Simulation summary

[ωB97M-V//ωB97X-D3(BJ)] gas-phase dissociation ZnH(iPr)⁺ → Zn(iPr) + H⁺ (remark: not checked against measurements): dissociation energy (T = 0 K) = 8.42 eV
[ωB97M-V//ωB97X-D3(BJ)] dissociation of RuCl₃(NH₂)⁺ into RuCl₃ and NH₂⁺ in the gas phase (remark: not checked against measurements): dissociation energy (T = 0 K) = 4.46 eV
[ωB97M-V//ωB97X-D3(BJ)] gas-phase unimolecular decomposition of the ZrF(NH₂) cation to Zr(NH₂) + F⁺ (remark: not checked against measurements; a ground state's spin is unsure): dissociation energy (T = 0 K) = 17.61 eV
[ωB97M-V//ωB97X-D3(BJ)] dissociation of CoCl(CO)₂⁺ into CoCl(CO) and CO⁺ in the gas phase (remark: not checked against measurements): dissociation energy (T = 0 K) = 6.59 eV
[ωB97M-V//ωB97X-D3(BJ)] gas-phase unimolecular decomposition of the SiOF(OH) cation to SiO(OH) + F⁺ (remark: not checked against measurements): dissociation energy (T = 0 K) = 12.84 eV
[ωB97M-V//ωB97X-D3(BJ)] the gas-phase dissociation C2HF3⁻ → CF2=CH⁻ + F, parent molecule: trifluoroethylene (remark: not checked against measurements; the ion is at best metastable): dissociation energy (T = 0 K) = 2.63 eV
[ωB97M-V//ωB97X-D3(BJ)] the gas-phase dissociation AlCl2(AsH3)⁺ → AlCl(AsH3) + Cl⁺ (remark: not checked against measurements): dissociation energy (T = 0 K) = 9.89 eV
[ωB97M-V//ωB97X-D3(BJ)] gas-phase elimination of atomic hydrogen from RhH(CO)₂⁺ yielding Rh(CO)₂⁺ (remark: not checked against measurements; a ground state's spin is unsure): dissociation energy (T = 0 K) = 2.72 eV
[ωB97M-V//ωB97X-D3(BJ)] dissociation of MnH(CO)₃⁺ into MnH(CO)₂ and CO⁺ in the gas phase (remark: not checked against measurements; a ground state's spin is unsure): dissociation energy (T = 0 K) = 8.24 eV
[ωB97M-V//ωB97X-D3(BJ)] AlCl(OH₂)⁻(g, loosely bound complex) → Al(OH₂)(g) + Cl⁻(g) (remark: not checked against measurements; a structure keeps a stray imaginary mode): dissociation energy (T = 0 K) = 1.79 eV
[ωB97M-V//ωB97X-D3(BJ)] gas-phase fragmentation of precursor ion Mo(C₂H₄)(CO)₃⁺ to product ion Mo(C₂H₄)(CO)₂⁺ and neutral CO (remark: not checked against measurements; far from the other functionals; a ground state's spin is unsure): dissociation energy (T = 0 K) = 1.49 eV
[ωB97M-V//ωB97X-D3(BJ)] gas-phase dissociation CH2FCH=CH2⁺ → C2H3 + CH2F⁺, parent molecule: 3-fluoropropene (remark: not checked against measurements): dissociation energy (T = 0 K) = 3.50 eV
[ωB97M-V//ωB97X-D3(BJ)] gas-phase dissociation GaMeEt⁻ → GaEt + CH3⁻ (remark: not checked against measurements): dissociation energy (T = 0 K) = 2.39 eV
[ωB97M-V//ωB97X-D3(BJ)] gas-phase dissociation AlF3(CO)⁻ → AlF2(CO)⁻ (as loosely held pieces) + F (remark: not checked against measurements): dissociation energy (T = 0 K) = 6.27 eV
[ωB97M-V//ωB97X-D3(BJ)] the gas-phase dissociation GaHFCl⁻ → GaFCl + H⁻ (remark: not checked against measurements): dissociation energy (T = 0 K) = 3.69 eV
[ωB97M-V//ωB97X-D3(BJ)] gas-phase dissociation GaHEt⁻ → GaEt + H⁻ (remark: not checked against measurements): dissociation energy (T = 0 K) = 1.94 eV
[ωB97M-V//ωB97X-D3(BJ)] the gas-phase dissociation Fe(CO)3(NMe3)⁻ → Fe(CO)2(NMe3)⁻ + CO (remark: not checked against measurements; the double hybrid and the other functionals disagree; spin-contaminated; a ground state's spin is unsure): dissociation energy (T = 0 K) = 1.98 eV
[ωB97M-V//ωB97X-D3(BJ)] dissociation of SnClBr₂⁻ into SnClBr⁻ and Br in the gas phase (remark: not checked against measurements): dissociation energy (T = 0 K) = 3.69 eV
[ωB97M-V//ωB97X-D3(BJ)] the gas-phase dissociation WH2Cl3⁻ → WH2Cl2 + Cl⁻ (remark: not checked against measurements): dissociation energy (T = 0 K) = 2.28 eV
[ωB97M-V//ωB97X-D3(BJ)] gas-phase dissociation Te(OH)(OEt)⁺ → Te(OH)⁺ + OEt (remark: not checked against measurements; a structure keeps a stray imaginary mode): dissociation energy (T = 0 K) = 2.87 eV
[ωB97M-V//ωB97X-D3(BJ)] the gas-phase dissociation LiMe⁻ → Li⁻ + CH3 (remark: not checked against measurements; more diffuse functions might bind the anion more): dissociation energy (T = 0 K) = 1.82 eV
[ωB97M-V//ωB97X-D3(BJ)] SnCl₃(NSi₂H₆)⁻(g) → SnCl₃⁻(g) + NSi₂H₆(g) (remark: not checked against measurements): dissociation energy (T = 0 K) = 1.52 eV
[ωB97M-V//ωB97X-D3(BJ)] gas-phase dissociation NiH(acac)⁻ → Ni(acac) + H⁻, acac: acetylacetonato (remark: not checked against measurements): dissociation energy (T = 0 K) = 2.86 eV
[ωB97M-V//ωB97X-D3(BJ)] C₆F₁₂O⁻(g) → CF₃CFC(O)CF₂CF₃⁻(g) + CF₃(g), parent molecule: perfluoro(2-methyl-3-pentanone) (remark: not checked against measurements): dissociation energy (T = 0 K) = 1.80 eV
[ωB97M-V//ωB97X-D3(BJ)] gas-phase dissociation MoOCl(OMe)⁻ → MoCl(OMe) + O⁻ (remark: not checked against measurements): dissociation energy (T = 0 K) = 6.73 eV
[ωB97M-V//ωB97X-D3(BJ)] gas-phase unimolecular decomposition of the GaOCl cation to GaO + Cl⁺ (remark: not checked against measurements): dissociation energy (T = 0 K) = 6.60 eV
[ωB97M-V//ωB97X-D3(BJ)] gas-phase unimolecular decomposition of the SiClBr₂ cation to SiBr₂ + Cl⁺ (remark: not checked against measurements): dissociation energy (T = 0 K) = 8.14 eV
[ωB97M-V//ωB97X-D3(BJ)] gas-phase fragmentation of the AsO(OH)⁻ anion to O⁻ and neutral As(OH) (remark: not checked against measurements): dissociation energy (T = 0 K) = 4.99 eV
[ωB97M-V//ωB97X-D3(BJ)] gas-phase dissociation SnMe3(CF3)⁺ → SnMe2(CF3)⁺ + CH3 (remark: not checked against measurements): dissociation energy (T = 0 K) = 1.09 eV
[ωB97M-V//ωB97X-D3(BJ)] gas-phase fragmentation of the C₆F₆⁻ anion to F⁻ and neutral C₆F₅, parent molecule: hexafluorobenzene (remark: not checked against measurements): dissociation energy (T = 0 K) = 2.40 eV
[ωB97M-V//ωB97X-D3(BJ)] dissociation of VOBr₃⁻ into VBr₃⁻ and O in the gas phase (remark: not checked against measurements; unsure, as CCSD(T) disagrees): dissociation energy (T = 0 K) = 5.67 eV
[ωB97M-V//ωB97X-D3(BJ)] the gas-phase dissociation La(SiH3)3⁻ → La(SiH3)2 + SiH3⁻ (remark: not checked against measurements): dissociation energy (T = 0 K) = 2.56 eV